Computed values

According to HSE06 hybrid DFT, CsAlH4 (cesium aluminum hydride) in F-43m, No. 216 has a Poisson's ratio (Hill average) of 0.245, a longitudinal speed of sound in a polycrystal of 2.506 km/s, a transverse speed of sound in a polycrystal of 1.456 km/s and an elastic Debye temperature of 172.3 K. At the SOGGA level, In3BN4 in P-43m, No. 215 shows a Poisson's ratio (Hill average) of 0.305, a longitudinal speed of sound in a polycrystal of 6.368 km/s, a transverse speed of sound in a polycrystal of 3.372 km/s and an elastic Debye temperature of 485.9 K. According to DFT (PBEsol), cubic perovskite CaNbO3 in Pm-3m has a Poisson's ratio (Hill average) of 0.347, a longitudinal speed of sound in a polycrystal of 7.672 km/s, a transverse speed of sound in a polycrystal of 3.717 km/s and an elastic Debye temperature of 534.1 K. According to DFT (PBEsol), Lu6In2O in Fm-3m has a Poisson's ratio (Hill average) of 0.253, a longitudinal speed of sound in a polycrystal of 3.508 km/s, a transverse speed of sound in a polycrystal of 2.018 km/s and an elastic Debye temperature of 236.9 K.